{"compound": "orthorhombic WInO4", "space_group": "Cmmm, no. 65", "method": "r2SCAN+U", "shear elastic modulus [GPa]": 92, "Young's modulus E [GPa]": 241}
{"compound": "LiTl2GaF6", "space_group": "Fm-3m", "method": "r2SCAN", "heat of formation [eV atom⁻¹]": -2.61}
{"compound": "tetragonal ZnHg2", "space_group": "I4/mmm, no. 139", "method": "r2SCAN", "mean atomic volume [Å³ per atom]": 21.6}
{"compound": "trigonal Nd3ON2(01-12) surface", "space_group": "P-3m1, no. 164", "method": "r2SCAN", "surface energy per unit area [J m-2]": 1.02}
{"compound": "orthorhombic RhPtNaO4", "space_group": "Pmmn, no. 59", "method": "r2SCAN", "net magnetic moment μ [Bohr magnetons per atom]": 0.00}
{"compound": "hexagonal InPtDy(20-21) surface", "space_group": "P-62m, no. 189", "method": "r2SCAN", "surface energy per unit area [J m-2]": 1.24}
{"compound": "monoclinic SnKCs3O4", "space_group": "P2_1/c, no. 14", "system": "temperature: 300", "method": "r2SCAN", "c-axis lattice thermal conductivity at room temperature from the Boltzmann transport equation with r2SCAN [W/(m·K)]": 0.62}
{"compound": "tetragonal IrRhCa(1 0 2) surface", "space_group": "P4_122, no. 91", "method": "r2SCAN", "surface energy per unit area [J m-2]": 1.77}
{"compound": "trigonal SnPrNaS3(11-20) surface", "space_group": "P3m1, no. 156", "method": "r2SCAN+rVV10", "surface energy per unit area [J m-2]": 0.78}
{"compound": "trigonal AlFe4Mn3V2Si2", "space_group": "P-3m1, no. 164", "method": "r2SCAN", "maximum magnetic moment on an individual atom [μB]": 2.53, "saturation magnetization [T]": 0.00, "unsigned degree of spin polarisation at E_F [%]": 0.00, "energy gain of the FM state over the most stable alternative spin configuration [meV per magnetic atom]": -7}
{"compound": "trigonal ordered Ge0.125Si0.875O2", "space_group": "P3_121, no. 152", "method": "r2SCAN", "heat of formation [eV atom⁻¹]": -2.86}
{"compound": "monoclinic GaCuTeS", "space_group": "Cc, no. 9", "method": "r2SCAN", "shear elastic modulus [GPa]": 33, "Young's modulus E [GPa]": 85}